Computed values

Formula  System  Functional  Remark  Result
underdense amorphous InGaZnO4 of density 5.53 g/cm³  O vacancy holding two H (charge +1; as two H on metals; the missing O was bonded to 1 Ga and 2 Zn; nearest metals Zn at 1.8 Å, Ga at 2.2 Å, Zn at 2.5 Å, Zn at 3.3 Å and Ga at 3.7 Å)  r2SCAN  not checked against measurements; a learned potential made the glass; the structure isn't a minimum in HSE06; this form is never the stable one in HSE06  standard deviation of the whole ESR pattern from In, Ga and H hyperfine splittings 10.0 mT; standard deviation of the whole ESR pattern from In, Ga and H hyperfine splittings (without the nucleus that adds most) 6.3 mT; participation ratio of the spin (as a share of a cell of about 170 atoms) 0.076
amorphous Ga2O3  O vacancy (charge +1; the missing O was bonded to 3 Ga; nearest metals Ga at 1.8 Å, Ga at 2.1 Å, Ga at 3.0 Å, Ga at 3.2 Å and Ga at 3.3 Å)  HSE06 on r2SCAN geometries  not checked against measurements; a learned potential made the glass; this form is never the stable one in HSE06  standard deviation of the whole ESR pattern from In, Ga and H hyperfine splittings 137.2 mT; standard deviation of the whole ESR pattern from In, Ga and H hyperfine splittings (without the nucleus that adds most) 2.3 mT; participation ratio of the spin (as a share of a cell of about 180 atoms) 0.018
amorphous 1:3:2 indium-gallium-zinc oxide  O vacancy (charge +1; the missing O was bonded to 1 Ga and 3 Zn; nearest metals Zn at 1.4 Å, Ga at 1.6 Å, Ga at 3.2 Å, Zn at 3.2 Å and Ga at 3.6 Å)  r2SCAN  not checked against measurements; a learned potential made the glass; this form is never the stable one in HSE06  standard deviation of the whole ESR pattern from In, Ga and H hyperfine splittings 37.5 mT; standard deviation of the whole ESR pattern from In, Ga and H hyperfine splittings (without the nucleus that adds most) 2.8 mT; participation ratio of the spin (as a share of a cell of about 170 atoms) 0.044
amorphous ternary oxide containing gallium and zinc in a mole ratio of 1 to 5  O vacancy holding one H (charge 0; as H on metal; the missing O was bonded to 4 Zn; nearest metals Zn at 1.8 Å, Zn at 1.8 Å, Zn at 2.2 Å, Zn at 2.7 Å and Zn at 3.3 Å)  r2SCAN  not checked against measurements; a learned potential made the glass; it may ionize in a larger cell; this form is never the stable one in HSE06  standard deviation of the whole ESR pattern from In, Ga and H hyperfine splittings 4.3 mT; standard deviation of the whole ESR pattern from In, Ga and H hyperfine splittings (without the nucleus that adds most) 1.0 mT; participation ratio of the spin (as a share of a cell of about 150 atoms) 0.055
amorphous ternary oxide containing gallium and zinc in a mole ratio of 1 to 1  O vacancy (charge +1; the missing O was bonded to 2 Ga and 1 Zn; nearest metals Ga at 1.9 Å, Zn at 2.2 Å, Ga at 2.9 Å, Ga at 3.0 Å and Ga at 3.6 Å)  LAK on r2SCAN geometries  not checked against measurements; a learned potential made the glass; this form is never the stable one in HSE06  standard deviation of the whole ESR pattern from In, Ga and H hyperfine splittings 29.0 mT; standard deviation of the whole ESR pattern from In, Ga and H hyperfine splittings (without the nucleus that adds most) 1.5 mT; participation ratio of the spin (as a share of a cell of about 160 atoms) 0.045
amorphous 1:3:6 indium-gallium-zinc oxide  O vacancy (charge +1; the missing O was bonded to 1 In, 1 Ga and 2 Zn; nearest metals Ga at 1.8 Å, In at 2.0 Å, Zn at 2.1 Å, Zn at 2.1 Å and Zn at 3.5 Å)  LAK on r2SCAN geometries  not checked against measurements; a learned potential made the glass; this form is never the stable one in HSE06  standard deviation of the whole ESR pattern from In, Ga and H hyperfine splittings 78.8 mT; standard deviation of the whole ESR pattern from In, Ga and H hyperfine splittings (without the nucleus that adds most) 22.0 mT; participation ratio of the spin (as a share of a cell of about 150 atoms) 0.046